Calculated properties

r²SCAN shifted to the HSE06 gap predicts that triclinic As4 H3 K1 O12 in P1 has a refractive index at 589 nm (at 39° from a) of 1.69, a refractive index at 589 nm (at 47° from b) of 1.71 and a refractive index at 589 nm (at 35° from c) of 1.72.
r²SCAN predicts that orthorhombic Al1 Ca11 P9 in Iba2 has a r2SCAN gap without the coupling of 1.80 eV.
r²SCAN+rVV10 predicts that rhombohedral Ag3 Bi2 K1 Rb2 in R-3m has a field gradient Vzz (Rb) of 4.64 ×10²¹ V/m², a field gradient's asymmetry (Rb) of 0.00, a quadrupole coupling size (Rb) of 15.0 MHz, a highest NQR line (Rb) of 7.49 MHz, a field gradient Vzz (K) of -0.189 ×10²¹ V/m² and a field gradient's asymmetry (K) of 0.00.
r²SCAN gives m-Nb$_{12}$O$_{29}$ a mean Bader basin volume (Nb) of 9.7 Å³ and a mean Bader basin volume (O) of 15.3 Å³.